First-principles data

| Formula | Case | Method | Remark | Thermodynamic threshold energy at 0 K [eV] |
|---|---|---|---|---|
| the gas-phase dissociative electron attachment e⁻ + Mg(O2CH) → Mg + O2CH⁻ | - | r2SCAN-D4//ωB97X-D3(BJ) | not checked against measurements | 0.50 |
| electron-impact ion-pair formation from gas-phase RhF$_{2}$(NH$_{2}$) giving RhF(NH$_{2}$)⁺ and F⁻ | - | r2SCAN-D4//ωB97X-D3(BJ) | not checked against measurements; a ground state's spin is unsure | 9.39 |
| gas-phase dissociative electron attachment e⁻ + TiCp(OMe) → Ti(OMe)⁻ + Cp | - | B2GP-PLYP-D3(BJ)//ωB97X-D3(BJ) | not checked against measurements | 4.03 |
| the gas-phase dissociative electron attachment e⁻ + MeOH → CH2OH + H⁻ | parent molecule: methanol | PBE0-D3(BJ)//ωB97X-D3(BJ) | not checked against measurements | 3.32 |
| the gas-phase ion-pair formation e⁻ + CoOBr2 → CoOBr⁺ (rearranged) + Br⁻ + e⁻ | - | ωB97M-V//ωB97X-D3(BJ) | not checked against measurements; unsure, as CCSD(T) disagrees | 7.75 |
| gas-phase dissociative ionization e⁻ + IrCp(CO)(N2) → IrCp(N2) + CO⁺ + 2 e⁻ | - | ωB97M-V//ωB97X-D3(BJ) | not checked against measurements | 16.87 |
| gas-phase dissociative ionization e⁻ + SiF4(NHMe2) → SiF3(NHMe2) + F⁺ + 2 e⁻ | - | PBE0-D3(BJ)//ωB97X-D3(BJ) | not checked against measurements | 23.96 |
| SiCl(CO)⁻ formation by electron attachment to gas-phase SiCl$_{2}$(CO) with loss of a neutral chlorine atom | - | PBE0-D3(BJ)//ωB97X-D3(BJ) | not checked against measurements | 1.93 |